Calculated properties

| compound | symmetry | system | method | remark | result |
|---|---|---|---|---|---|
| SiH4 adsorbed on Ru(0001) precovered with 11.8 F per nm² | - | 1.02 nm² cell | rev-vdW-DF2 | - | Bader charge on the adsorbate (net) 0.48 e; work function shift upon adsorption -0.22 eV; highest harmonic vibrational frequency of the adsorbate 2201 cm-1 |
| clean strained-Si (001) surface (2×1, −3.0% in-plane strain) | - | neutral N atom on Si's site, surface cell area 2.22 nm² | rev-vdW-DF2//r²SCAN+rVV10 | r2SCAN+rVV10 missed its lab check; includes a rearrangement of the surface; the dopant has lost some of that site's bonds | segregation energy from the ninth to the second atomic layer, negative if favourable -0.92 eV |
| reaction MoH2Cp2* → MoH2(Cp)* + (Cp)* on Mo/N-terminated β-Mo2N(001) | - | - | harmonic transition-state theory on RPBE//rev-vdW-DF2 | an adsorbate's ring lies on the surface, and has nearly left its metal; it probably has a faster way to split | log10(kf/s⁻¹) at 200 °C 13.0; log10(kf/s⁻¹) at 300 °C 13.1; log10(kf/s⁻¹) at 400 °C 13.1 |
| aluminium | Fm-3m | Bi impurity | optB86b-vdW on r²SCAN geometries | the same calculation in r2SCAN missed its lab check on differences between solutes | equilibrium Ea for diffusion via vacancies, from the ground-state site 0.66 eV |
| antipolar orthorhombic (Pbca) HfO2 with Y on 12.5% of the cation sites and compensating vacancies on 3.12% of the O sites | - | clamped to the polar phase's (111) plane at +2% biaxial strain, in its own lowest orientation, one quasi-random Hf28Y4O62 cell | r²SCAN | not checked against measurements | pseudocubic short-axis length 5.105 Å; median of the three pseudocubic lattice parameters 5.163 Å; longest pseudocubic axis 5.271 Å |
| (10-10) LaCl3 surface | - | reaction La* + Cl* + CH3SH(g) → La(SCH3)* + HCl(g) at a top La atom (originally bonded to 8 Cl), surface unit cell of 1.96 nm² | RPBE//r²SCAN+rVV10 | not checked against measurements | energy change on ligand uptake 0.64 eV |
| zinc-blende CdTe | F-43m | Br on Te's site next to a vacancy of Cd, charge -1, atom: Te with 3 Cd at 2.77 to 2.79 Å, 2.5 Å from the defect | r²SCAN | - | net Bader charge on Te in the ground state -0.52 e; defect-induced change in the Bader charge on tellurium 0.08 e |
| pseudomorphic Si0.5Ge0.5/Si(001) | - | Ge atom (bonded to 3 Si at 2.39 to 2.59 Å and 1 Ge at 2.51 Å; 2.1 Å from the defect's centre; 2.1 Å into the Si0.5Ge0.5 from the interface) at a Ge vacancy (charge -2; 0.7 Å into the Si0.5Ge0.5 from the interface) in a stack | PBEsol ΔSCF on HSE06 geometries | atoms' shifts narrowly missed their lab check; one small model of the interface | Ge 2p core-level shift relative to the same atom in the defect-free structure -0.68 eV; initial-state term of ΔEB(Ge 2p) relative to the same atom in the defect-free model -0.59 eV; screening part of the defect-induced Ge 2p core-level shift (same atom, with vs. without the defect) -0.09 eV |
| amorphous ZnSnO3 network | - | reaction Zn-O + H2 → Zn-H + H-O of one molecule with one Zn-O bond, avg. over 3 typical bond sites | PBE0-D3(BJ) on r²SCAN+rVV10 geometries | the same calculation in r2SCAN+rVV10 missed its lab check on reaction energies; a learned potential made the glass; the search is unsure in glasses with a metal; reducing the cations instead may be far more favourable; at some sites the attacked bond doesn't fully break; at some sites the energy may include a settling of the glass | energy of reaction from the separated gas molecule and glass, negative when energetically favored 1.29 eV |
| amorphous In-Zn oxide (In:Zn = 5:1) | - | O atom (bonded to 4 In; 3.02 Å from the defect) at interstitial H (charge -1; as a hydroxyl; nearest metals Zn at 2.4 Å, In at 2.6 Å, In at 2.6 Å, In at 2.7 Å and In at 2.9 Å) | r²SCAN | not checked against measurements; a learned potential made the glass; metals trap two of the electrons, and in HSE06 such forms are almost never as stable as charge +1; includes a lasting rearrangement of the glass; without the cell's charged background, about 0.2 eV higher per unit of positive charge; with the core hole its sign may differ | initial-state O 1s core-level binding energy shift relative to the O average in the defect-free film 0.11 eV; initial-state O 1s core-level binding energy shift relative to the same atom in the defect-free structure 0.14 eV |
| α-cristobalite SiO2(101) surface with 4.9 single silanol groups/nm² | - | reaction O-AlMe(OiPr)* + N2O → O-Al(OMe)(OiPr)* + N2 (oxidant's insertion; following O-H* + AlMe2(OiPr) → O-AlMe(OiPr)* + CH4; the grafted Al is bonded to one O and one OH of the surface), 1.63 nm² surface cell | transition-state theory on rev-vdW-DF2//r²SCAN+rVV10 | not checked against measurements | log10(r/s⁻¹) per free site from the gas at 1 Torr and 100 °C -16.1; log10(r/s⁻¹) per free site from the gas at 1 Torr and 200 °C -12.2; log10(r/s⁻¹) per free site from the gas at 1 Torr and 300 °C -9.5; log10(r/s⁻¹) per free site from the gas at 1 Torr and 400 °C -7.7; log10 of the first-order rate constant in s⁻¹ for barrier crossing from the adsorbed state at 100 °C -9.2; log10 of the first-order rate constant in s⁻¹ for barrier crossing from the adsorbed state at 200 °C -4.7 |
| (NH2 + H)/AlN(10-10) (one Al-NH2 bond per top Al, one N-H bond per top N) | - | Mo atom (bonded to 2 O and 2 Cl, and to 2 N of the surface) of intact adsorbed MoO2Cl2, at a coverage of 1.08/nm² | r²SCAN ΔSCF on r²SCAN+rVV10 geometries | its lab check passed, but had no case like this; its calibration, in a metal, may not carry over; less sure, as electrons probably drifted into a level that the hole pulls down; functionals disagree widely; less sure for a transition metal in a compound | Mo 3d5/2 BE (vs. E_vac of the adsorbate-free surface, one-point calibration to experiment) 236.13 eV |
| t-phase HfO2 (space group P42/nmc) with 6.25 cation% Ba and 12.5 cation% Nb | - | stress-free, Hf26Nb4Ba2O64 SQS supercell, one configuration | r²SCAN | the same calculation in r2SCAN+rVV10 missed its lab check; the tetragonal cell is distorted, and is tetragonal only on average | energy relative to the polar orthorhombic Pca2_1 phase -0.8 meV per formula unit |
| Ni/Zn(0001) (single adatom) | - | - | transition-state theory on r²SCAN+rVV10 | this method missed its lab check on barriers; the adatom is partly embedded, or the surface buckles under it; the prefactor is assumed, and may be tenfold off; only a scale, as the barrier is under 3 kT | rate constant k_hop(25 °C) per path, easiest direction 2.1e+12 s⁻¹; rate constant k_hop(100 °C) per path, easiest direction 3.3e+12 s⁻¹; rate constant k_hop(250 °C) per path, easiest direction 5.9e+12 s⁻¹; rate constant k_hop(400 °C) per path, easiest direction 8.7e+12 s⁻¹ |
| Ga-Zn-O in the amorphous phase (Ga:Zn at. ratio 2:1) | - | O atom (bonded to 3 Ga; 3.22 Å from the defect) at an O vacancy (charge 0; the missing O was bonded to 3 Ga; nearest metals Ga at 1.6 Å, Ga at 1.7 Å, Zn at 3.4 Å, Zn at 3.4 Å and Ga at 3.5 Å) | r²SCAN | not checked against measurements; a learned potential made the glass; includes a lasting rearrangement of the glass; with the core hole its sign may differ | initial-state O 1s core-level binding energy shift relative to the O average in the defect-free film 0.35 eV; initial-state O 1s core-level binding energy shift relative to the same atom in the defect-free structure -0.04 eV |
| (0001)-oriented α-Al2O3 with a hydroxylated surface, 15.3 bridge-bonded OH per nm² | - | reaction O-AlEt2* + H2O2 → O-AlEt(OEt)* + H2O (oxidant's insertion; following O-H* + AlEt3 → O-AlEt2* + C2H6; the grafted Al is bonded to one O and one OH of the surface), surface cell area 1.37 nm² | HSE06-D3(BJ)//r²SCAN+rVV10 | not checked against measurements | adsorption energy of the reactant before it reacts (negative values mean binding) -0.80 eV; energy change on going from the separated reactants to the separated products -4.45 eV; reaction energy from separated reactants to adsorbed products, before desorption -4.92 eV; E_des (product) 0.47 eV |
| amorphous Ga-Zn oxide (Ga:Zn = 5:1) | - | O vacancy with one H 2.9 Å away (charge 0; as H on metal; the missing O was bonded to 3 Ga; the metals nearest to the vacant site are Ga at 1.7 Å, Ga at 1.8 Å, Ga at 2.2 Å, Ga at 3.4 Å and Ga at 3.4 Å) | HSE | not checked against measurements; a learned potential made the glass | energy relative to the average of the two neighboring charge states (positive if this form is never stable) 1.20 eV |
| In-Ga-O in the amorphous phase (In:Ga at. ratio 3:1) | - | Ga atom (bonded to 4 O; 3.64 Å from the defect) at an O vacancy (charge +2; the missing O was bonded to 3 In and 1 Ga; nearest metals In at 1.9 Å, In at 2.2 Å, Ga at 2.4 Å, In at 2.6 Å and In at 3.3 Å) | LAK on r²SCAN geometries | such values missed their lab check; a learned potential made the glass | ⁷¹Ga quadrupolar coupling constant C_Q 26.3 MHz |
| In-Zn-O in the amorphous phase (In:Zn at. ratio 1:5) | - | O atom (bonded to 1 In and 3 Zn; 3.25 Å from the defect) at interstitial H (charge +1; as a hydroxyl; nearest metals In at 2.5 Å, Zn at 2.5 Å, Zn at 2.6 Å, Zn at 2.8 Å and Zn at 2.8 Å) | LAK on r²SCAN geometries | such values missed their lab check; a learned potential made the glass; includes a lasting rearrangement of the glass | nuclear quadrupole coupling constant C_Q of ¹⁷O -3.21 MHz |
| the aqueous reaction H2O2 + SiH(OH)2(NHSiH3) → SiH3(NH2) + SiH(OH)2(OOH) | - | undissociated molecules at 1 mol/L in pure water, no explicit solvent | LC-ωPBE-D3(BJ)/SMD//B3LYP-D4 | checked against only a few measurements | ΔG_rxn at 25 °C -8.0 kJ mol⁻¹ |
| otherwise uncovered (110) surface of GaSb | - | reaction In(CH3)2* → InCH3* + CH3* (decomposition of an adsorbed fragment; the group's CH3 moves to a surface Ga atom that is three or more bonds from its site, and its In atom bonds to a surface Ga atom that is bonded to its site) at two bonded surface atoms (Ga-CH3 and Sb-In(CH3)2), surface cell area 1.58 nm² | HSE06-D3(BJ)//r²SCAN+rVV10 | r2SCAN+rVV10 missed its lab check on barriers; its electronic state is in doubt; the surface rearranged as it relaxed | energy barrier 1.66 eV; activation energy for the back reaction 1.25 eV |
| reactant complex of the gas-phase addition Nb((CH3)3CN)(N(CH3)2)3 + CH3OH → Nb((CH3)3CNH)(N(CH3)2)3(CH3O) | - | total electron spin 0 | r²SCAN-D4//ωB97X-D3(BJ) | not checked against measurements | ΔH(298 K) relative to separated reactants -30.5 kJ mol⁻¹ |
| β-Si3N4 | P63/m | O on N's site next to interstitial O, on the N site with 3 Si neighbours at a mean 1.74 Å, net spin 1 μB at charge -2 and 0 μB at charge -3 | HISS | one charge is never the lowest (negative U); such values missed their lab check | vertical photoionization energy for electron emission from charge state -3 3.41 eV; vertical emission energy for radiative capture of a hole by the defect in charge state -3 3.22 eV |
| single Ti adatom on graphene with its in-plane lattice constant expanded by 1.5% in both directions | - | - | r²SCAN+rVV10 | this method missed its lab check on metal adatoms | atomic adsorption energy with respect to the isolated atom (negative means binding) -1.631 eV |